First-principles data

When cubic ZrO₂(111)/tetragonal BaSe₃(100) is calculated with r2SCAN+rVV10, the ideal work of separation is 0.72 J m-2, the shortest interfacial contact distance is 2.48 angstrom and the potential step due to the interface dipole is -0.43 eV.
When AlB2-type YSi₂(10-11)/bcc W(110) is calculated with r2SCAN+rVV10, the ideal work of separation is 3.77 J m-2, the shortest interfacial contact distance is 2.47 angstrom and the V_CPD is -0.78 eV.
We ran r2SCAN+rVV10 on P41212 Ti5Si4(001) on F-43m BAs(100) (remark: this method failed a lab check: work of separation) and found that its ideal work of separation is 3.49 J m-2.
When rhombohedral InBO₃(10-11)/apatite Ca₅P₃O₁₂F(10-11) is calculated with r2SCAN+rVV10, the ideal work of separation is 1.07 J m-2, the shortest interfacial contact distance is 2.12 angstrom and the potential step due to the interface dipole is 0.62 eV.